Simulation summary

Within LDA, the Rh-Au-In compound Rh4AuIn3 (P4/mmm) is found to have a near-Fermi-level density of states (DOS, window half-width ≈ 0.2 eV) of 0.571 states/eV per atom.
strontium copper oxide (Sr2Cu3O5) (Immm) was studied in PBEsol, where its volume per atom equals 12 A^3/atom.
CaGa4O7 (C2/c) (+0.8% uniaxial strain along [100]) was studied in PBEsol (remark: doubtful), where its m_h* (harmonic average over directions) equals 1.672 mₑ.
Within PBEsol+DMFT, the Zr-Ta-Mo compound ZrTaMo4 (Cmmm) (sheared by +3.6% between the [010] and [001] axes) is found to have a largest screened d-shell local moment in the paramagnetic phase of 0.007 μB, an instantaneous d-shell moment (maximum over sites) of 1.749 μB and a mass enhancement factor of 1.062.
Within PBEsol, hafnium cobalt boride (Hf2Co6B) (Fm-3m) (under biaxial strain of +0.75% in the (001) plane) is found to have a strain-induced change in total energy of 1.198 meV atom⁻¹ and a mean in-plane stress σ_∥ (positive = tensile) of 2.464 GPa.
Within mBEEF, Sn2GePb (P-6m2) is found to have a near-Fermi-level density of states (DOS, window half-width ≈ 0.2 eV) of 0.160 states/eV per atom.
C6H11Cl3O2 (P21/c) was studied in r2SCAN+D4, where its computed lowest direct bandgap equals 6.035 eV.
Within r2SCAN, AgTmS2 (R-3m) (on the lattice of KTmS2) is found to have a near-Fermi-level density of states (DOS, window half-width ≈ 0.2 eV) of 0.637 states/eV per atom, a Fermi velocity averaged over the Fermi surface of 0.711 10⁵ m/s, a spin polarization near E_F of -92.45 % and a largest local magnetic moment (spin contribution) of 1.798 μB.
Within r2SCAN, the Sc-Rh-Cu-In compound Sc4RhCu2In (R-3m) (sheared by +4.5% between the [0001] and [1-100] axes) is found to have a near-Fermi-level density of states (DOS, window half-width ≈ 0.2 eV) of 0.604 states/eV per atom, a strain-induced change in total energy of 4.458 meV atom⁻¹ and a shearing stress (τ) of 1.765 GPa.
titanium aluminum nitride (Ti7AlN2) (Fm-3m) was studied in LDA, where its volume per atom equals 14 A^3/atom.
Within rMS-RPBEl, the V-Ir-Co compound V6IrCo (I4/mmm) is found to have a near-Fermi-level density of states (DOS, window half-width ≈ 0.2 eV) of 0.929 states/eV per atom, a spin polarization near E_F of 30.52 % and a largest local magnetic moment (spin contribution) of 1.314 μB.
Within MACE-MPA-0 (machine-learned potential), gold tin antimonide (Au2SnSb2) (R-3m) (under biaxial strain of +1.5% in the (0001) plane) is found to have a volume per atom of 25 A^3/atom.
Within GAM, Ba4SnBr10 (I4/m) is found to have an E_f of -2.0 eV/atom.
Within r2SCAN, hafnium zirconium titanium nitride (HfZr2TiN2) (Pm) is found to have a near-Fermi-level density of states (DOS, window half-width ≈ 0.2 eV) of 0.430 states/eV per atom.
Au3Ge (I4/mmm) was studied in PBEsol, where its polycrystalline P-wave velocity equals 3.203 km/s, its transverse wave speed c_T in a polycrystalline solid equals 1.032 km/s and its Debye temperature Θ_D from the average sound velocity equals 135.5 K.
Within r2SCAN+D3(BJ)+SOC, C10H24Cu2N4O8 (P-1) (under 8 GPa pressure) (remark: not the ground state) is found to have a magnetization M of 0.0 μB/atom.
Within r2SCAN, the Au-Ag compound AuAg8 (I4/mmm) is found to have an E_f of 0.0 eV/atom.
Within HSE06, the W-Rh compound WRh7 (Fm-3m) is found to have a near-Fermi-level density of states (DOS, window half-width ≈ 0.2 eV) of 0.597 states/eV per atom.
Within PBEsol+U, a 2D slab of CeNI is found to have an average two-dimensional elastic modulus E_2D of 117.1 N/m.
GeSnSTe (P4/mmm) was studied in SCAN, where its computed band-gap energy equals 0.0 eV.
Within r2SCAN, the Mn-Cu compound MnCu2 (Pnma) (lattice fixed to that of MnPt2) is found to have a magnetization M of 0.0 μB/atom.
Na4CdAs2 (R-3m) (+2.4% biaxial strain in the (0001) plane, other dimensions held) was studied in TASK, where its computed lowest direct bandgap equals 2.081 eV.
Mg3TeSe2 (Immm) was studied in PBEsol, where its minimum optical phonon frequency ω_min at the Γ point (imaginary modes negative) equals 71.69 cm^-1, its optical absorption threshold at 10 per micron equals 3.087 eV, its optical reflectivity at a wavelength of 589 nm equals 27.37 %, its RI at 589 nm equals 3.194, its extinction coefficient k at 589 nm equals 0.038 and its RI at 193 nm equals 2.018.
potassium copper fluoride (KCuF6) (R-3) was studied in r2SCAN, where its E_f equals -1.6 eV/atom.
PbH3Cl (Cmc2_1) was studied in DD-RSH-CAM, where its computed lowest direct bandgap equals 6.484 eV.
C10H16N2O2 (P-1) (under 1 GPa pressure) was studied in r2SCAN+D3(BJ), where its minimum optical phonon frequency ω_min at the Γ point (imaginary modes negative) equals 81.85 cm^-1.
platinum telluride (PtTe2) (Pnma) was studied in rev-vdW-DF2, where its near-Fermi-level density of states (DOS, window half-width ≈ 0.4 eV) equals 0.418 states/eV per atom and its total energy relative to the octahedrally coordinated 1T polytype equals 55.71 meV atom⁻¹.
Within TASK, SnHfFeLiO6 (R3) (remark: not the ground state) is found to have a largest local magnetic moment (spin contribution) of 4.264 μB.
hafnium tin oxide (Hf2SnO) (Cc) was studied in LDA, where its near-Fermi-level density of states (DOS, window half-width ≈ 0.2 eV) equals 0.275 states/eV per atom.
Within PBEsol, Cd2Pb2S3Se (P4/mmm) is found to have a volume per atom of 23 A^3/atom.
Ga2Se2Te (I4_1md) (under biaxial strain of -1.5% in the (001) plane) was studied in LDA, where its effective mass of electrons equals 0.31 mₑ.
manganese iron germanide (MnFeGe2) (P4/mmm) (P4/mmm-ordered, unlike-pair fraction 33%) was studied in PBEsol, where its magnetization M equals 0.2 μB/atom.